At the DFT-LDA level, SnCuPdHf (F-43m, #216) shows a C44 of 79.16 GPa and a ν_H of 0.393.